Formula, Case, Method, Remark, Result
Si–N bond cleavage by aqueous OH⁻ in the silicon nitride cluster model Si(NH2)2(OH)-N(SiH3)2, "3 extra explicit H2O, [etchant] = 1 M, associative pathway", DLPNO-CCSD(T)/CBS//B3LYP-D4 plus ωB97M-V/SMD solvation, this method missed its lab check, "Gibbs free energy of the reactant complex relative to the separated reactants at 25 °C -9.3 kJ/mol; Gibbs energy of activation Δ‡G for TS1 measured from the isolated reactants (formation of the Si-O bond, 25 °C) 55.2 kJ/mol; Gibbs free energy of the intermediate (adduct) relative to the separated reactants at 25 °C 24.4 kJ/mol; G_rel(TS2) at 25 °C (Si–N bond rupture, isolated reactants = 0) 52.3 kJ/mol; ΔGPC relative to isolated reactants (T = 25 °C) -22.9 kJ/mol"
aqueous oxidation of the Si-As bond of Si(OH)3-AsH2 (a cluster model of arsenic-doped silicon) by HO2⁻, "microsolvated by 3 additional H2O, c(etchant) = 1 mol/L, oxidation in multiple steps", PBE0-D3(BJ)/SMD//B3LYP-D4, this method missed its lab check, "Gibbs free energy of the reactant complex relative to the separated reactants at 25 °C -20.4 kJ/mol; Gibbs energy of activation Δ‡G for TS1 measured from the isolated reactants (formation of the Si-O bond, 25 °C) 22.8 kJ/mol; Gibbs free energy of the intermediate (adduct) relative to the separated reactants at 25 °C 7.3 kJ/mol; Gibbs free energy of TS2 (As–O bond formation, Si–As and O–O bond cleavage, H transfer) relative to the separated reactants at 25 °C 15.2 kJ/mol; ΔGPC relative to isolated reactants (T = 25 °C) -382.0 kJ/mol"
aqueous-phase hydrolysis of the Ge-O linkage by H3O⁺ in the GeH2(SiH3)-OH cluster representing SiGe, "3 extra explicit H2O, [etchant] = 1 M, associative pathway", r2SCAN-D4/SMD//B3LYP-D4, this method missed its lab check, "Gibbs free energy of the reactant complex relative to the separated reactants at 25 °C 19.6 kJ/mol; ΔG‡(TS1) vs. separated reactants (Ge–O formation + H transfer, 25 °C) 29.0 kJ/mol; Gibbs free energy of the intermediate (adduct) relative to the separated reactants at 25 °C 24.1 kJ/mol; ΔGPC relative to isolated reactants (T = 25 °C) 19.5 kJ/mol"
Si-O acid hydrolysis of Si(OCH3)2(CH2CH2CH3)-OCH3 by H3O⁺(aq), "3 extra explicit H2O, [etchant] = 1 M, associative pathway", LC-ωPBE-D3(BJ)/SMD//B3LYP-D4, "this method missed its lab check; probably too high, as the hydronium must stay beside the bond", "Gibbs free energy of the reactant complex relative to the separated reactants at 25 °C 23.1 kJ/mol; Gibbs energy of activation Δ‡G for TS1 measured from the isolated reactants (formation of the Si-O bond, 25 °C) 88.8 kJ/mol; Gibbs free energy of the intermediate (adduct) relative to the separated reactants at 25 °C 75.3 kJ/mol; Gibbs free energy of TS2 (Si–O bond cleavage with H transfer) relative to the separated reactants at 25 °C 78.7 kJ/mol; ΔGPC relative to isolated reactants (T = 25 °C) 26.0 kJ/mol"
the aqueous cleavage of the Si-Br bond of SiH2(SiH3)-Br (a cluster model of silicon after a halogen's etch) by F⁻, "3 further explicit waters, etchant at 1 mol/L, associative path", LC-ωPBE-D3(BJ)/SMD//B3LYP-D4, this method missed its lab check, Gibbs free energy of the reactant complex relative to the separated reactants at 25 °C 34.0 kJ/mol; Gibbs free energy of the intermediate (adduct) relative to the separated reactants at 25 °C -22.3 kJ/mol; ΔGPC relative to isolated reactants (T = 25 °C) -41.0 kJ/mol
the aqueous cleavage of the Ge-Si bond of Ge(SiH3)(OH)2-SiH3 (a cluster model of SiGe) by HF with H3O⁺, "3 further explicit waters, etchant at 1 mol/L, its parts already together, associative path", ωB97M-V/C-PCM//B3LYP-D4, this method missed its lab check, "Gibbs free energy of the reactant complex relative to the separated reactants at 25 °C 3.4 kJ/mol; ΔG‡(TS1) vs. separated reactants (Ge–F formation + H transfer, 25 °C) 4.7 kJ/mol; ΔG(INT1, adduct) at 25 °C relative to separated reactants -8.5 kJ/mol; ΔG of the second intermediate vs. separated reactants (bond broken, new group bound to the center, 25 °C) 177.2 kJ/mol; ΔGPC relative to isolated reactants (T = 25 °C) -31.9 kJ/mol"
the aqueous cleavage of the Si-O bond of Si(OH)2F-OSi(OH)3 (a cluster model of SiO2) by HF with acetic acid, "3 further explicit waters, etchant at 1 mol/L, its parts already together, associative path", LC-ωPBE-D3(BJ)/SMD//B3LYP-D4, this method missed its lab check, "Gibbs free energy of the reactant complex relative to the separated reactants at 25 °C 11.3 kJ/mol; Gibbs energy of activation Δ‡G for TS1 measured from the isolated reactants (formation of the Si-F bond, 25 °C) 30.6 kJ/mol; ΔG(INT1, adduct) at 25 °C relative to separated reactants 15.8 kJ/mol; G(TS2, 2 H transfers) − G(separated reactants) at 25 °C 36.3 kJ/mol; second-intermediate free energy referenced to the free reactants (adduct, 25 °C) 34.1 kJ/mol; TS3 free energy vs. free reactants (Si-O bond rupture, 25 °C) 41.4 kJ/mol"
Ge-O bond breaking by H2O in the water-solvated GeCl(OH)2-OGeH3 cluster model of GeO2, associative reaction in pure water with 3 more waters included explicitly, ωB97M-V/C-PCM//B3LYP-D4, this method missed its lab check, "Gibbs free energy of the reactant complex relative to the separated reactants at 25 °C 12.8 kJ/mol; Gibbs energy of activation Δ‡G for TS1 measured from the isolated reactants (formation of the Ge-O bond, 25 °C) 20.5 kJ/mol; ΔG(INT1, adduct) at 25 °C relative to separated reactants 10.0 kJ/mol; second-intermediate free energy referenced to the free reactants (adduct, 25 °C) 19.4 kJ/mol; relative Gibbs energy of intermediate 3 (adduct, 25 °C, separated reactants = 0) 4.5 kJ/mol; G_rel of the 4th TS (Ge–O bond-breaking step, 25 °C, separated reactants as reference) 22.1 kJ/mol"
aqueous cleavage of the As-O bond of As(OH)2-OAs(OH)2 (a cluster model of the native oxide of a III-V compound of As) by water, associative reaction in pure water with 3 more waters included explicitly, r2SCAN-D4/SMD//B3LYP-D4, this method missed its lab check, Gibbs free energy of the reactant complex relative to the separated reactants at 25 °C 8.3 kJ/mol; Gibbs free energy of the intermediate (adduct) relative to the separated reactants at 25 °C 70.4 kJ/mol; ΔGPC relative to isolated reactants (T = 25 °C) 2.5 kJ/mol
Si-Si cleavage reaction between F⁻(aq) and the Si(OH)3-SiH3 cluster model of silicon, "2 extra explicit H2O, [etchant] = 1 M, associative pathway", ωB97M-V/SMD//B3LYP-D4, this method missed its lab check, "Gibbs free energy of the reactant complex relative to the separated reactants at 25 °C 0.0 kJ/mol; Gibbs energy of activation Δ‡G for TS1 measured from the isolated reactants (formation of the Si-F bond, 25 °C) 24.4 kJ/mol; ΔG(INT1, adduct) at 25 °C relative to separated reactants 9.9 kJ/mol; Gibbs free energy ΔG at 25 °C of the second transition state, in which the Si–Si bond breaks, referenced to infinitely separated reactants 35.0 kJ/mol; ΔG of the second intermediate vs. separated reactants (bond broken, new group bound to the center, 25 °C) 4.7 kJ/mol; relative Gibbs energy of the third transition state (hydrogen transfer, 25 °C, separated reactants = 0) 7.3 kJ/mol"
aqueous cleavage of the Si-O bond of Si(OCH3)2(CH=CH2)-OCH3 by acid hydrolysis with H3O⁺, "3 extra explicit H2O, [etchant] = 1 M, associative pathway", PBE0-D3(BJ)/SMD//B3LYP-D4, "this method missed its lab check; probably too high, as the hydronium must stay beside the bond", "Gibbs free energy of the reactant complex relative to the separated reactants at 25 °C 14.9 kJ/mol; ΔG‡(TS1) vs. separated reactants (Si–O formation + H transfer, 25 °C) 82.8 kJ/mol; Gibbs free energy of the intermediate (adduct) relative to the separated reactants at 25 °C 69.2 kJ/mol; Gibbs free energy of TS2 (Si–O bond cleavage with H transfer) relative to the separated reactants at 25 °C 69.5 kJ/mol; ΔGPC relative to isolated reactants (T = 25 °C) 11.5 kJ/mol"
Si–N bond cleavage by aqueous OH⁻ in the silicon nitride cluster model SiH(OH)2-NHSiH3, "3 extra explicit H2O, [etchant] = 1 M, associative pathway", DLPNO-CCSD(T)/CBS//B3LYP-D4 plus ωB97M-V/SMD solvation, this method missed its lab check, "Gibbs free energy of the reactant complex relative to the separated reactants at 25 °C -4.1 kJ/mol; relative Gibbs free energy of TS1 (Si-O bond forming and 2 H transfers, 25 °C, separated reactants set to zero) 48.7 kJ/mol; ΔG(INT1, adduct) at 25 °C relative to separated reactants 15.6 kJ/mol; ΔG(separated reactants → TS2) at 25 °C (H transfer) 47.6 kJ/mol; second-intermediate free energy referenced to the free reactants (adduct, 25 °C) 39.2 kJ/mol; ΔGPC relative to isolated reactants (T = 25 °C) -36.4 kJ/mol"
H2SO4 attack on a TaO(OH)2-OTaO(OH)2 cluster representing Ta2O5 with Ta–O bond rupture in aqueous medium, "pathway with the new ligand coordinating to the metal first, 3 additional explicit waters, preformed etchant complex at 1 mol/L", PBE0-D3(BJ)/SMD//B3LYP-D4, "this method missed its lab check; includes the metal's uptake of water; the metal may hold too few waters; forms with a further bridge, which can be much lower, were left out", "Gibbs free energy of the reactant complex relative to the separated reactants at 25 °C -85.1 kJ/mol; ΔG‡(TS1) vs. separated reactants (Ta–O formation + H transfer, 25 °C) -71.4 kJ/mol; G_rel of the 1st intermediate (intact bond, new metal-bound group other than H2O, T = 25 °C, referenced to separated reactants) -113.3 kJ/mol; ΔG(separated reactants → TS2) at 25 °C (H transfer) -78.6 kJ/mol; second-intermediate free energy referenced to the free reactants (bond not yet broken, entering group other than water bonded to the metal, 25 °C) -81.4 kJ/mol; ΔG of INT3 vs. separated reactants (bond intact, new ligand other than H2O on the metal, 25 °C) -61.5 kJ/mol"
HF attack on an Al(OH)2(H2O)-SbH2 cluster representing AlSb with Al–Sb bond rupture in aqueous medium, "3 additional explicit water molecules, 1 M etchant, pathway in which the metal first binds the incoming group", r2SCAN-D4/SMD//B3LYP-D4, this method missed its lab check; includes the metal's uptake of water; the metal may hold too few waters, "Gibbs free energy of the reactant complex relative to the separated reactants at 25 °C -21.5 kJ/mol; ΔG‡(TS1) vs. separated reactants (Al–F formation + H transfer, 25 °C) 16.6 kJ/mol; G_rel of the 1st intermediate (intact bond, new metal-bound group other than H2O, T = 25 °C, referenced to separated reactants) -49.9 kJ/mol; G_rel(TS2) at 25 °C (Al–Sb bond rupture, isolated reactants = 0) -24.6 kJ/mol; Gibbs energy of the second intermediate relative to the separated reactants (with the bond broken and a new group other than water on the metal, 25 °C) -42.9 kJ/mol; relative Gibbs energy of the third transition state (hydrogen transfer, 25 °C, separated reactants = 0) -44.0 kJ/mol"
aqueous cleavage of the Ga-O bond of [Ga(OH)3-OSi(OH)3]⁻ (a cluster model of a silicate of Ga) by acid hydrolysis with H3O⁺, "extra explicit H2O: 3, etchant: 1 mol/L, reaction type: hydrolysis", ωB97M-V/SMD//B3LYP-D4, "this method missed its lab check; includes the metal's uptake of water; the metal may hold too few waters; forms with a further bridge, which can be much lower, were left out", "Gibbs free energy of the reactant complex relative to the separated reactants at 25 °C -24.9 kJ/mol; ΔG‡ (Ga–O cleavage, 25 °C, vs. separated reactants) 7.8 kJ/mol; ΔGPC relative to isolated reactants (T = 25 °C) -6.8 kJ/mol"
aqueous cleavage of the Si-Si bond of Si(OH)3-SiH2BH3⁻ (a cluster model of boron-doped silicon) by HF, "3 extra explicit H2O, [etchant] = 1 M, associative pathway", PBE0-D3(BJ)/SMD//B3LYP-D4, this method missed its lab check, "Gibbs free energy of the reactant complex relative to the separated reactants at 25 °C 13.6 kJ/mol; Gibbs energy of activation Δ‡G for TS1 measured from the isolated reactants (formation of the Si-F bond, 25 °C) 89.6 kJ/mol; Gibbs free energy of the intermediate (adduct) relative to the separated reactants at 25 °C 63.1 kJ/mol; relative Gibbs energy of TS2 at 25 °C (Si-Si bond cleavage and 2 H transfers, separated reactants = 0) 167.0 kJ/mol; ΔGPC relative to isolated reactants (T = 25 °C) -105.7 kJ/mol"
oxidation of the Ge–H bond in the Ge cluster model Ge(GeH3)(OH)2-H by H2O2 in aqueous solution, "one-step oxidation, [etchant] = 1 M, 3 extra explicit H2O", r2SCAN-D4/SMD//B3LYP-D4, this method missed its lab check, "Gibbs free energy of the reactant complex relative to the separated reactants at 25 °C 10.7 kJ/mol; Gibbs free energy of activation relative to the separated reactants at 25 °C (Ge–O and H–O forming, Ge–H and O–O breaking, 4 H transferred) 82.2 kJ/mol; ΔGPC relative to isolated reactants (T = 25 °C) -365.5 kJ/mol"
the aqueous cleavage of the Si-N bond of Si(NHSiH3)(OH)2-NHSiH3 (a cluster model of silicon nitride) by HF with H3O⁺, "3 further explicit waters, etchant at 1 mol/L, its parts already together, associative path", r2SCAN-D4/SMD//B3LYP-D4, this method missed its lab check, "Gibbs free energy of the reactant complex relative to the separated reactants at 25 °C 6.5 kJ/mol; Gibbs energy of activation Δ‡G for TS1 measured from the isolated reactants (formation of the Si-F bond, 25 °C) 28.6 kJ/mol; ΔG(INT1, adduct) at 25 °C relative to separated reactants -18.9 kJ/mol; ΔG(separated reactants → TS2) at 25 °C (H transfer) -3.6 kJ/mol; second-intermediate free energy referenced to the free reactants (adduct, 25 °C) -42.0 kJ/mol; ΔGPC relative to isolated reactants (T = 25 °C) -65.0 kJ/mol"
"aqueous cleavage of the Si-O bond of Si-OH at a corner of the cage Si4O6, whose other corners bear H (a cluster model of SiO2) by HF", "3 extra explicit H2O, [etchant] = 1 M, associative pathway", PBE0-D3(BJ)/SMD//B3LYP-D4, this method missed its lab check, "Gibbs free energy of the reactant complex relative to the separated reactants at 25 °C 19.2 kJ/mol; Gibbs energy of activation Δ‡G for TS1 measured from the isolated reactants (formation of the Si-F bond, 25 °C) 43.8 kJ/mol; ΔG(INT1, adduct) at 25 °C relative to separated reactants 26.0 kJ/mol; ΔG(separated reactants → TS2) at 25 °C (H transfer) 26.7 kJ/mol; second-intermediate free energy referenced to the free reactants (adduct, 25 °C) 19.7 kJ/mol; Gibbs free energy of TS3 (Si-O bond formation) relative to the separated reactants at 25 °C 39.5 kJ/mol"
the aqueous cleavage of the Si-N bond of SiF3-N(SiH3)2 (a cluster model of silicon nitride) by H2F3⁻, "3 further explicit waters, etchant at 1 mol/L, associative path", ωB97M-V/C-PCM//B3LYP-D4, this method missed its lab check, "Gibbs free energy of the reactant complex relative to the separated reactants at 25 °C 33.1 kJ/mol; Gibbs energy of activation Δ‡G for TS1 measured from the isolated reactants (formation of the Si-F bond, 25 °C) 33.9 kJ/mol; ΔG(INT1, adduct) at 25 °C relative to separated reactants -7.9 kJ/mol; free energy of the second transition state (Si–F bond formation and hydrogen transfer) with respect to the isolated reactants at 25 °C 17.3 kJ/mol; second-intermediate free energy referenced to the free reactants (adduct, 25 °C) 8.8 kJ/mol; TS3 Gibbs energy vs. free reactants (3 H transfers, 25 °C) 24.7 kJ/mol"
the aqueous cleavage of the Si-N bond of Si(NH2)3-NHSiH3 (a cluster model of silicon nitride) by water, "3 further explicit waters, in pure water, associative path", DLPNO-CCSD(T)/CBS//B3LYP-D4 plus ωB97M-V/SMD solvation, this method missed its lab check, "Gibbs free energy of the reactant complex relative to the separated reactants at 25 °C 15.2 kJ/mol; Gibbs energy of activation Δ‡G for TS1 measured from the isolated reactants (formation of the Si-O bond, 25 °C) 85.9 kJ/mol; ΔG(INT1, adduct) at 25 °C relative to separated reactants -4.2 kJ/mol; ΔG(separated reactants → TS2) at 25 °C (H transfer) 42.5 kJ/mol; second-intermediate free energy referenced to the free reactants (adduct, 25 °C) 39.4 kJ/mol; relative Gibbs energy of intermediate 3 (adduct, 25 °C, separated reactants = 0) 19.9 kJ/mol"
H2O2-induced Ge–Ge bond oxidation in a GeH2(GeH3)-GeH3 cluster modeling elemental Ge under aqueous conditions, "one-step oxidation, [etchant] = 1 M, 3 extra explicit H2O", PBE0-D3(BJ)/SMD//B3LYP-D4, this method missed its lab check, "Gibbs free energy of the reactant complex relative to the separated reactants at 25 °C 27.0 kJ/mol; Gibbs energy of the transition state relative to the separated reactants (2 Ge-O bonds form, Ge-Ge breaks, O-O breaks and 4 H transfers, 25 °C) 151.7 kJ/mol; ΔGPC relative to isolated reactants (T = 25 °C) -311.2 kJ/mol"
aqueous cleavage of the Si-Si bond of Si(AsH2)(SiH3)(OH)-SiH3 (a cluster model of silicon with arsenic) by HF2⁻, "3 extra explicit H2O, [etchant] = 1 M, associative pathway", r2SCAN-D4/SMD//B3LYP-D4, this method missed its lab check, "Gibbs free energy of the reactant complex relative to the separated reactants at 25 °C 13.9 kJ/mol; Gibbs energy of activation Δ‡G for TS1 measured from the isolated reactants (formation of the Si-F bond, 25 °C) 50.9 kJ/mol; ΔG(INT1, adduct) at 25 °C relative to separated reactants 29.6 kJ/mol; Gibbs free energy ΔG at 25 °C of the second transition state, in which the Si–Si bond breaks, referenced to infinitely separated reactants 72.0 kJ/mol; ΔG of the second intermediate vs. separated reactants (bond broken, new group bound to the center, 25 °C) 53.7 kJ/mol; ΔGPC relative to isolated reactants (T = 25 °C) -84.9 kJ/mol"
F⁻ attack on a Si(GeH3)3-GeH3 cluster representing SiGe with Si–Ge bond rupture in aqueous medium, "3 extra explicit H2O, [etchant] = 1 M, associative pathway", r2SCAN-D4/SMD//B3LYP-D4, this method missed its lab check, "Gibbs free energy of the reactant complex relative to the separated reactants at 25 °C 30.7 kJ/mol; Gibbs energy of activation Δ‡G for TS1 measured from the isolated reactants (formation of the Si-F bond, 25 °C) 70.8 kJ/mol; ΔG(INT1, adduct) at 25 °C relative to separated reactants 62.6 kJ/mol; ΔG of the second intermediate vs. separated reactants (bond broken, new group bound to the center, 25 °C) 89.9 kJ/mol; Gibbs free energy change from the separate reactants to transition state 3 (forming the Si–O bond and transferring H) at 25 °C 102.4 kJ/mol; ΔGPC relative to isolated reactants (T = 25 °C) 10.0 kJ/mol"
the aqueous cleavage of the Si-N bond of SiF3-N(SiH3)2 (a cluster model of silicon nitride) by water (helped by HF), "3 further explicit waters, etchant at 1 mol/L, associative path", r2SCAN-D4/SMD//B3LYP-D4, this method missed its lab check, "Gibbs free energy of the reactant complex relative to the separated reactants at 25 °C 29.4 kJ/mol; ΔG‡(TS1) vs. separated reactants (Si–F formation + H transfer, 25 °C) 28.4 kJ/mol; ΔG(INT1, adduct) at 25 °C relative to separated reactants -12.0 kJ/mol; ΔG(separated reactants → TS2) at 25 °C (H transfer) 14.0 kJ/mol; second-intermediate free energy referenced to the free reactants (adduct, 25 °C) 6.3 kJ/mol; Gibbs free energy of TS3 (Si-O bond formation) relative to the separated reactants at 25 °C 14.9 kJ/mol"
aqueous cleavage of the Ga-N bond of Ga(OH)2(H2O)-NHGa(OH)2(H2O) (a cluster model of GaN) by NH2OH (by its O), "3 additional explicit water molecules, 1 M etchant, pathway in which the metal first binds the incoming group", LC-ωPBE-D3(BJ)/SMD//B3LYP-D4, "this method missed its lab check; includes the metal's uptake of water; the metal may hold too few waters; forms with a further bridge, which can be much lower, were left out", "Gibbs free energy of the reactant complex relative to the separated reactants at 25 °C -17.6 kJ/mol; Gibbs energy of activation Δ‡G for TS1 measured from the isolated reactants (formation of the Ga-O bond, 25 °C) 30.4 kJ/mol; free energy at 25 °C of the intermediate with the bond unbroken and a new non-aqua ligand on the metal centre, relative to the isolated reactants -7.4 kJ/mol; G_rel(TS2) at 25 °C (Ga–N bond rupture, isolated reactants = 0) 49.5 kJ/mol; ΔGPC relative to isolated reactants (T = 25 °C) -28.0 kJ/mol"
the aqueous cleavage of the Si-O bond of SiF3-OSiF3 (a cluster model of SiO2) by water, "3 further explicit waters, in pure water, associative path", PBE0-D3(BJ)/SMD//B3LYP-D4, this method missed its lab check, "Gibbs free energy of the reactant complex relative to the separated reactants at 25 °C 20.8 kJ/mol; Gibbs energy of activation Δ‡G for TS1 measured from the isolated reactants (formation of the Si-O bond, 25 °C) 24.2 kJ/mol; ΔG(INT1, adduct) at 25 °C relative to separated reactants -8.2 kJ/mol; second-intermediate free energy referenced to the free reactants (adduct, 25 °C) -7.9 kJ/mol; free energy of the third transition state (Si-O bond breaking with hydrogen transfer) with respect to the isolated reactants at 25 °C 15.4 kJ/mol; ΔGPC relative to isolated reactants (T = 25 °C) -0.5 kJ/mol"
Si-O bond-breaking reaction in wet etching of borosilicate glass (modeled as a SiF3-OB(OH)2 cluster) by aqueous OH⁻, "3 extra explicit H2O, [etchant] = 1 M, associative pathway", PBE0-D3(BJ)/SMD//B3LYP-D4, this method missed its lab check, "Gibbs free energy of the reactant complex relative to the separated reactants at 25 °C -19.1 kJ/mol; ΔG‡(TS1) vs. separated reactants (Si–O formation + H transfer, 25 °C) -0.3 kJ/mol; ΔG(INT1, adduct) at 25 °C relative to separated reactants -79.4 kJ/mol; relative free energy of TS2 at 25 °C (Si-O bond formation, separated reactants taken as zero) -41.0 kJ/mol; second-intermediate free energy referenced to the free reactants (adduct, 25 °C) -51.2 kJ/mol; relative Gibbs energy of transition state 3 (Si-O cleavage and 3 H transfers, separated reactants = 0, 25 °C) -18.5 kJ/mol"
H3O⁺-mediated Si–N hydrolysis in the SiN_x cluster model Si(OH)3-NH2 in aqueous acid, "6 extra explicit H2O, [etchant] = 1 M, associative pathway", r2SCAN-D4/SMD//B3LYP-D4, this method missed its lab check, "Gibbs free energy of the reactant complex relative to the separated reactants at 25 °C -20.3 kJ/mol; Gibbs energy of activation Δ‡G for TS1 measured from the isolated reactants (formation of the Si-O bond, 25 °C) -0.5 kJ/mol; ΔG(INT1, adduct) at 25 °C relative to separated reactants -21.6 kJ/mol; second-intermediate free energy referenced to the free reactants (adduct, 25 °C) -19.9 kJ/mol; TS3 free energy vs. free reactants (Si-N bond rupture, 25 °C) -0.9 kJ/mol; ΔGPC relative to isolated reactants (T = 25 °C) -85.8 kJ/mol"
F⁻ attack on a Ti(OH)2F-OTi(OH)3 cluster representing TiO2 with Ti–O bond rupture in aqueous medium, "3 additional explicit water molecules, 1 M etchant, pathway in which the metal first binds the incoming group", PBE0-D3(BJ)/SMD//B3LYP-D4, "this method missed its lab check; includes the metal's uptake of water; the metal may hold too few waters; forms with a further bridge, which can be much lower, were left out", "Gibbs free energy of the reactant complex relative to the separated reactants at 25 °C -11.6 kJ/mol; Gibbs energy of activation Δ‡G for TS1 measured from the isolated reactants (formation of the Ti-F bond, 25 °C) 12.4 kJ/mol; G_rel of the 1st intermediate (intact bond, new metal-bound group other than H2O, T = 25 °C, referenced to separated reactants) -30.4 kJ/mol; ΔG(separated reactants → TS2) at 25 °C (H transfer) 1.8 kJ/mol; second-intermediate free energy referenced to the free reactants (bond not yet broken, entering group other than water bonded to the metal, 25 °C) -6.5 kJ/mol; TS3 free energy vs. free reactants (Ti-O bond rupture, 25 °C) 11.5 kJ/mol"
Ge–Ge bond rupture on H₂O attack in aqueous medium (germanium represented by the cluster GeH(GeH3)2–GeH3), "model with 3 extra explicit waters, reacting directly in pure water without forming an adduct", ωB97M-V/SMD//B3LYP-D4, this method missed its lab check, "Gibbs free energy of the reactant complex relative to the separated reactants at 25 °C 17.6 kJ/mol; Gibbs energy of the first intermediate relative to the separated reactants (with the bond broken and a new group on the center, 25 °C) 166.5 kJ/mol; ΔG of the second intermediate vs. separated reactants (bond broken, new group bound to the center, 25 °C) 159.3 kJ/mol; ΔGPC relative to isolated reactants (T = 25 °C) 41.2 kJ/mol"
"aqueous cleavage of the Si-H bond of Si(OH)-H on an edge of a ten-atom cage cut from silicon and capped with H, as on a (100) face (a cluster model of silicon) by HF", "3 extra explicit H2O, [etchant] = 1 M, associative pathway", LC-ωPBE-D3(BJ)/SMD//B3LYP-D4, this method missed its lab check, "Gibbs free energy of the reactant complex relative to the separated reactants at 25 °C 15.6 kJ/mol; relative Gibbs free energy of TS1 (Si-F bond forming and 2 H transfers, 25 °C, separated reactants set to zero) 58.1 kJ/mol; Gibbs free energy of the intermediate (adduct) relative to the separated reactants at 25 °C 58.8 kJ/mol; free energy of the Si–H cleavage/H-transfer transition state TS2 at 25 °C relative to the reactants at infinite separation 68.4 kJ/mol; ΔGPC relative to isolated reactants (T = 25 °C) -65.3 kJ/mol"